First-principles data

Cs₂AgAuBr₂Cl₄ in Fmmm
functional: DFT-LDA
remark: doubtful: it includes the strain energy of another functional's geometry
energy of mixing from Cs2AgAuCl6 and Cs2AgAuBr6 in the I4/mmm structure: 1.125 meV/atom